Calculated properties

Calculations on Ba on Ga's site in zinc-blende GaP [F-43m] with HSE (remark: not checked against measurements) yield a zero phonon line (electron capture at charge 0) of 1.22 eV, a relaxation energy (electron capture at charge 0) of 0.30 eV, a mean phonon energy (electron capture at charge 0) of 33 meV, a lower bound on the Huang Rhys factor (electron capture at charge 0) of 8.9, a classical barrier to nonradiative capture (electron capture at charge 0) of 0.72 eV and an emission peak if radiative (electron capture at charge 0) of 0.92 eV.
With DD-RSH-CAM, we obtain for substitutional Rh on the Ge site (Rh_Ge) in rutile germania a zero phonon line (electron capture at charge 0) of 2.62 eV, a relaxation energy (electron capture at charge 0) of 0.81 eV, a mean phonon energy (electron capture at charge 0) of 94 meV, a lower bound on the Huang Rhys factor (electron capture at charge 0) of 8.6, a classical barrier to nonradiative capture (electron capture at charge 0) of 1.01 eV and an emission peak if radiative (electron capture at charge 0) of 1.81 eV.
Calculations on interstitial Pd in rhombohedral Bi2Se3 [R-3m] with HSE (remark: a lower state may be missing; this method missed its lab check on levels) yield a zero phonon line (hole capture at charge 0) of 0.49 eV and a relaxation energy (hole capture at charge 0) of 0.61 eV.
With HSE, we obtain for substitutional Ta on the Zn site (Ta_Zn) in cubic MgZn₇Se₈ [F4̄3m, #216] (ordered compound, not a random alloy, Wyckoff site 4b, 4 × Se at d_avg = 2.47 Å) a zero phonon line (electron capture at charge +2) of 1.59 eV, a relaxation energy (electron capture at charge +2) of 0.29 eV, a mean phonon energy (electron capture at charge +2) of 24 meV, a lower bound on the Huang Rhys factor (electron capture at charge +2) of 12.0, a classical barrier to nonradiative capture (electron capture at charge +2) of 1.44 eV and an emission peak if radiative (electron capture at charge +2) of 1.30 eV.
Calculations on substitutional Sn on the P site (Sn_P) in cubic InAl₃P₄ [P4̄3m, #215] (atomically ordered alloy) with r2SCAN with HSE06 band edges (remark: this method missed its lab check on levels) yield a zero phonon line (electron capture at charge 0) of 1.25 eV, a relaxation energy (electron capture at charge 0) of 0.28 eV, a mean phonon energy (electron capture at charge 0) of 31 meV, a lower bound on the Huang Rhys factor (electron capture at charge 0) of 9.0, a classical barrier to nonradiative capture (electron capture at charge 0) of 0.83 eV and an emission width at 300 K (electron capture at charge 0) of 0.30 eV.
Calculations on substitutional Be on the Ta site (Be_Ta) in anosovite-type tantalum(V) nitride (8f site, 6-fold N coordination, ⟨d⟩ = 2.09 Å) with r2SCAN with HSE06 band edges (remark: a charge may not be stable) yield a zero phonon line (hole capture at charge 0) of 1.47 eV, a relaxation energy (hole capture at charge 0) of 0.69 eV, a mean phonon energy (hole capture at charge 0) of 87 meV, a lower bound on the Huang Rhys factor (hole capture at charge 0) of 7.9, a classical barrier to nonradiative capture (hole capture at charge 0) of 0.22 eV and an emission width at 300 K (hole capture at charge 0) of 0.60 eV.
With r2SCAN+rVV10 with HSE06 band edges, we obtain for a W interstitial (Wᵢ) in cristobalite-like germanium diselenide [I4̄2d, #122] (remark: a lower state may be missing) a zero phonon line (hole capture at charge 0) of 1.24 eV, a relaxation energy (hole capture at charge 0) of 0.20 eV, a mean phonon energy (hole capture at charge 0) of 18 meV, a lower bound on the Huang Rhys factor (hole capture at charge 0) of 11.0, a classical barrier to nonradiative capture (hole capture at charge 0) of 1.34 eV and an emission width at 300 K (hole capture at charge 0) of 0.24 eV.
Calculations on substitutional Rh on the Sc site (Rh_Sc) in bixbyite scandia (substitutional site 8a, coordination number 6 with O ligands, mean bond length at the site 2.12 Å) with HSE yield a zero phonon line (hole capture at charge -1) of 4.05 eV, a relaxation energy (hole capture at charge -1) of 1.59 eV, a mean phonon energy (hole capture at charge -1) of 56 meV, a lower bound on the Huang Rhys factor (hole capture at charge -1) of 28.2, a classical barrier to nonradiative capture (hole capture at charge -1) of 0.95 eV and an emission peak if radiative (hole capture at charge -1) of 2.46 eV.
Calculations on Mo on Al's site in Al8SbAs7 [F-43m] (an ordered alloy, on the 16e site with 3 As + 1 Sb neighbours at a mean 2.49 Å) with HSE yield a zero phonon line (hole capture at charge 0) of 0.96 eV, a relaxation energy (hole capture at charge 0) of 0.22 eV, a mean phonon energy (hole capture at charge 0) of 28 meV, a lower bound on the Huang Rhys factor (hole capture at charge 0) of 7.6, a classical barrier to nonradiative capture (hole capture at charge 0) of 0.64 eV and an emission peak if radiative (hole capture at charge 0) of 0.74 eV.
With HSE, we obtain for a Cl interstitial (Clᵢ) in YAG (YAG) (remark: a lower state may be missing; the guest may have taken a host atom's site; this method missed its lab check on levels) a zero phonon line (hole capture at charge -1) of 3.22 eV, a relaxation energy (hole capture at charge -1) of 2.16 eV, an emission peak if radiative (hole capture at charge -1) of 1.06 eV and an emission width at 300 K (hole capture at charge -1) of 0.88 eV.
With r2SCAN with HSE06 band edges, we obtain for Nb on Pb's site in tetragonal PbTiO3 [P4mm] a zero phonon line (hole capture at charge +2) of 1.78 eV, a relaxation energy (hole capture at charge +2) of 0.64 eV, a mean phonon energy (hole capture at charge +2) of 69 meV, a lower bound on the Huang Rhys factor (hole capture at charge +2) of 9.3, a classical barrier to nonradiative capture (hole capture at charge +2) of 0.51 eV and an emission width at 300 K (hole capture at charge +2) of 0.53 eV.
With r2SCAN with HSE06 band edges, we obtain for Re on Al's site in GaAl7N8 [Cm] (an ordered alloy, on the 4b site with 4 N neighbours at a mean 1.89 Å) a zero phonon line (electron capture at charge +2) of 2.81 eV, a relaxation energy (electron capture at charge +2) of 0.66 eV, a mean phonon energy (electron capture at charge +2) of 81 meV, a lower bound on the Huang Rhys factor (electron capture at charge +2) of 8.1, a classical barrier to nonradiative capture (electron capture at charge +2) of 1.75 eV and an emission width at 300 K (electron capture at charge +2) of 0.57 eV.
With DD-RSH-CAM, we obtain for substitutional Br on the Sb site (Br_Sb) in zinc blende gallium antimonide [F4̄3m, #216] (remark: an unsure finite-size correction) a zero phonon line (hole capture at charge +1) of 0.52 eV, a relaxation energy (hole capture at charge +1) of 0.13 eV, a mean phonon energy (hole capture at charge +1) of 19 meV, a lower bound on the Huang Rhys factor (hole capture at charge +1) of 7.2, a classical barrier to nonradiative capture (hole capture at charge +1) of 0.28 eV and an emission peak if radiative (hole capture at charge +1) of 0.38 eV.
With HSE, we obtain for a Mn interstitial (Mnᵢ) in magnesium aluminate spinel (remark: a lower state may be missing; this method missed its lab check on levels) a zero phonon line (electron capture at charge +3) of 5.22 eV, a relaxation energy (electron capture at charge +3) of 1.93 eV, a mean phonon energy (electron capture at charge +3) of 76 meV, a classical barrier to nonradiative capture (electron capture at charge +3) of 1.40 eV, an emission peak if radiative (electron capture at charge +3) of 3.29 eV and an emission width at 300 K (electron capture at charge +3) of 0.95 eV.
With r2SCAN with HSE06 band edges, we obtain for substitutional Nb on the Y site (Nb_Y) in trigonal yttrium oxyfluoride a zero phonon line (hole capture at charge +1) of 3.83 eV, a relaxation energy (hole capture at charge +1) of 1.29 eV, a mean phonon energy (hole capture at charge +1) of 70 meV, a lower bound on the Huang Rhys factor (hole capture at charge +1) of 18.4, a classical barrier to nonradiative capture (hole capture at charge +1) of 1.25 eV and an emission width at 300 K (hole capture at charge +1) of 0.76 eV.
With r2SCAN with HSE06 band edges, we obtain for a Cl interstitial (Clᵢ) in zircon-type ZrSiO₄ (remark: a lower state may be missing) a zero phonon line (electron capture at charge 0) of 3.87 eV, a relaxation energy (electron capture at charge 0) of 1.78 eV, a mean phonon energy (electron capture at charge 0) of 61 meV, a lower bound on the Huang Rhys factor (electron capture at charge 0) of 29.2, a classical barrier to nonradiative capture (electron capture at charge 0) of 0.61 eV and an emission width at 300 K (electron capture at charge 0) of 0.85 eV.
With HSE, we obtain for a Mn interstitial (Mnᵢ) in tetragonal BTO [P4mm, #99] (remark: the perfect host is probably unstable at 0 K; a lower state may be missing; this method missed its lab check on levels) a zero phonon line (hole capture at charge +2) of 2.78 eV, a relaxation energy (hole capture at charge +2) of 0.54 eV, a mean phonon energy (hole capture at charge +2) of 74 meV, a lower bound on the Huang Rhys factor (hole capture at charge +2) of 7.3, a classical barrier to nonradiative capture (hole capture at charge +2) of 2.33 eV and an emission peak if radiative (hole capture at charge +2) of 2.24 eV.
With HSE, we obtain for substitutional Cr on the Zn site (Cr_Zn) in tetragonal MgZnSe₂ [P4̄m2, #115] (atomically ordered alloy) (remark: this method missed its lab check on levels) a zero phonon line (electron capture at charge +1) of 2.19 eV, a relaxation energy (electron capture at charge +1) of 0.40 eV, a mean phonon energy (electron capture at charge +1) of 30 meV, a lower bound on the Huang Rhys factor (electron capture at charge +1) of 13.5, a classical barrier to nonradiative capture (electron capture at charge +1) of 1.99 eV and an emission peak if radiative (electron capture at charge +1) of 1.79 eV.
With HSE, we obtain for substitutional Ca on the B site (Ca_B) in cubic boron phosphide (remark: not checked against measurements) a zero phonon line (hole capture at charge -1) of 1.42 eV, a relaxation energy (hole capture at charge -1) of 0.16 eV, a mean phonon energy (hole capture at charge -1) of 53 meV, a lower bound on the Huang Rhys factor (hole capture at charge -1) of 3.1, a classical barrier to nonradiative capture (hole capture at charge -1) of 2.40 eV and an emission peak if radiative (hole capture at charge -1) of 1.25 eV.
With HSE, we obtain for substitutional Nb on the Be site (Nb_Be) in wurtzite beryllium oxide [P6₃mc, #186] a zero phonon line (electron capture at charge +2) of 5.91 eV, a relaxation energy (electron capture at charge +2) of 1.17 eV, a mean phonon energy (electron capture at charge +2) of 108 meV, a lower bound on the Huang Rhys factor (electron capture at charge +2) of 10.8, a classical barrier to nonradiative capture (electron capture at charge +2) of 4.83 eV and an emission peak if radiative (electron capture at charge +2) of 4.74 eV.
Calculations on a Pd substitutional (Pd_Si) in silicon-I with r2SCAN with HSE06 band edges yield a zero phonon line (electron capture at charge +1) of 0.66 eV.
Calculations on substitutional In on the La site (In_La) in rhombohedral LAO with r2SCAN with HSE06 band edges yield a zero phonon line (hole capture at charge -2) of 3.54 eV, a relaxation energy (hole capture at charge -2) of 0.91 eV, a mean phonon energy (hole capture at charge -2) of 60 meV, a lower bound on the Huang Rhys factor (hole capture at charge -2) of 15.1, a classical barrier to nonradiative capture (hole capture at charge -2) of 1.89 eV and an emission width at 300 K (hole capture at charge -2) of 0.61 eV.
Calculations on substitutional Pb on the Mo site (Pb_Mo) in 2H-molybdenum diselenide with r2SCAN+rVV10 with HSE06 band edges yield a zero phonon line (electron capture at charge 0) of 0.84 eV, a relaxation energy (electron capture at charge 0) of 0.03 eV and an emission width at 300 K (electron capture at charge 0) of 0.10 eV.
With HSE, we obtain for a B interstitial (Bᵢ) in beta-silicon nitride (remark: a lower state may be missing; the guest may have taken a host atom's site; this method missed its lab check on levels) a zero phonon line (hole capture at charge 0) of 3.48 eV.